Calculated properties

With r2SCAN+rVV10, we obtain for Cu1 F1 Pb1 Se1 (space group P4/nmm) an E_form of -1.18 eV per atom.
Calculations on Au1 N1 Sr1 (space group F-43m) with r2SCAN yield an E_form of 0.02 eV per atom.
Calculations on lithium calcium germanate (Li2CaGeO4) (space group I-42m) with PBEsol yield an E_form of -2.32 eV per atom.
Calculations on Bi2MgI2 (space group R-3m) with rev-vdW-DF2 yield an E_form of -0.58 eV per atom.